{"formula": "C₃Pb₂Si₃Sn₂", "sg": "No. 160", "xc": "rev-vdW-DF2", "calculated band gap Eg [eV]": 0.00}
{"formula": "B₂InN₃", "sg": "No. 12", "xc": "LDA", "calculated band gap Eg [eV]": 0.00}
{"formula": "GeO₆Si₂", "sg": "No. 5", "xc": "HSE06@PBE", "calculated band gap Eg [eV]": 6.68}
{"formula": "SbScSeTe₂", "case": "two-dimensional crystal, +1.2% biaxial strain in its plane", "xc": "HSE", "calculated band gap Eg [eV]": 1.25}